Calculated properties

Crystal & Space group & Functional & Volume [Å³ per atom] \\
\hline
Co6Sn4C & P63/mmc & DFT (PBE) & 14.5 \\